First-principles data

## LiCu3 (#194)
r2SCAN meta-GGA results
density: 7.10 g/cm³
energy above competing phases: 30 meV/atom
cohesive energy: 3.31 eV/atom
states at Fermi level: 0.31 per eV per atom

## UZr3C4 (#214)
r2SCAN meta-GGA results
density: 8.51 g/cm³
energy above competing phases: -6 meV/atom
cohesive energy: 7.46 eV/atom
states at Fermi level: 0.28 per eV per atom

## Cs4K3Ge13 (#156)
r2SCAN meta-GGA results
density: 3.16 g/cm³
energy above competing phases: 130 meV/atom
cohesive energy: 2.88 eV/atom
states at Fermi level: 0.48 per eV per atom

## Ag4TiSiS6 (#143)
r2SCAN meta-GGA results
density: 5.04 g/cm³
energy above competing phases: 101 meV/atom
cohesive energy: 3.77 eV/atom

## Ti21W2O48 (#38)
r2SCAN+U results
density: 4.66 g/cm³

## SnIrBr5 (#14), ISPIN = 1
r2SCAN meta-GGA results
density: 4.85 g/cm³

## Pt8Ag14F (#10)
r2SCAN meta-GGA results
density: 13.70 g/cm³
energy above competing phases: 35 meV/atom
cohesive energy: 3.89 eV/atom
states at Fermi level: 0.34 per eV per atom

## rock-salt BaTe (Fm-3m)
r2SCAN+rVV10 results
density: 5.10 g/cm³
energy above competing phases: -314 meV/atom
cohesive energy: 4.48 eV/atom
lab value: density = 5.13 g/cm³ (298 K), cohesive energy = 707 kJ/mol (heats of formation)

## KMgAs (#129)
r2SCAN+rVV10 results
density: 2.91 g/cm³
energy above competing phases: -125 meV/atom
cohesive energy: 2.79 eV/atom

## ScMn5Ga7 (#44)
r2SCAN meta-GGA results
density: 6.73 g/cm³
energy above competing phases: 78 meV/atom
cohesive energy: 3.33 eV/atom
states at Fermi level: 0.52 per eV per atom

## CaZn11 (#141)
r2SCAN meta-GGA results
density: 6.77 g/cm³
energy above competing phases: 3 meV/atom
cohesive energy: 1.72 eV/atom
states at Fermi level: 0.17 per eV per atom

## Sr2TiGeO6 (#225)
r2SCAN meta-GGA results
density: 5.69 g/cm³
energy above competing phases: 9 meV/atom
cohesive energy: 5.90 eV/atom

## Y3IrC (#63)
r2SCAN meta-GGA results
density: 7.37 g/cm³
energy above competing phases: 89 meV/atom
cohesive energy: 5.98 eV/atom
states at Fermi level: 0.55 per eV per atom

## V3W13SnAs (#107)
r2SCAN meta-GGA results
density: 15.67 g/cm³
energy above competing phases: 70 meV/atom
cohesive energy: 6.93 eV/atom
states at Fermi level: 0.45 per eV per atom

## Bi3Ga5O12 (#230)
r2SCAN+rVV10 results
density: 7.95 g/cm³
energy above competing phases: 15 meV/atom
cohesive energy: 4.70 eV/atom

## Mg6ScHf5N12 (#10)
r2SCAN meta-GGA results
density: 7.77 g/cm³
energy above competing phases: 44 meV/atom
cohesive energy: 5.94 eV/atom
states at Fermi level: 0.20 per eV per atom

## Ti3Sn3Os2O16 (#25)
r2SCAN+rVV10 results
density: 7.07 g/cm³
cohesive energy: 5.90 eV/atom

## AuPS (#62)
r2SCAN meta-GGA results
density: 6.37 g/cm³
cohesive energy: 3.40 eV/atom
states at Fermi level: 0.025 per eV per atom

## NaLiCa2Mn2V4(PO4)6 (P1)
r2SCAN+U results
density: 3.61 g/cm³
energy above competing phases: 25 meV/atom

## CrIr3 (P63/mmc)
r2SCAN meta-GGA results
density: 19.08 g/cm³
energy above competing phases: 42 meV/atom
cohesive energy: 6.40 eV/atom
states at Fermi level: 0.66 per eV per atom

## columbite IrO2
r2SCAN meta-GGA results
density: 11.82 g/cm³
energy above competing phases: 92 meV/atom
cohesive energy: 5.13 eV/atom
states at Fermi level: 0.67 per eV per atom
lab value: IrO2 (P42/mnm): density = 11.7 g/cm³; IrO2 (tetragonal, P42/mnm): cohesive energy = 4.6736 eV per atom (0 K)

## rock-salt ErSb (Fm-3m)
r2SCAN+rVV10 results
density: 8.43 g/cm³
energy above competing phases: -296 meV/atom
states at Fermi level: 0.11 per eV per atom

## Ba12Sr5RhU6O36 (#2)
HSE06 hybrid DFT results
density: 6.83 g/cm³
energy above competing phases: 28 meV/atom

## BaPdS (#139)
r2SCAN meta-GGA results
density: 5.29 g/cm³
energy above competing phases: 276 meV/atom
cohesive energy: 4.37 eV/atom